ordered AlAs0.5Sb0.5 in No. 122 ((001) plane strained biaxially by +2.4%) was studied in DD-r²SCANH, where its calculated band gap equals 1.67 eV.
AsIn3NP in No. 156 was studied in HSE06 hybrid DFT, where its calculated band gap equals 0.00 eV.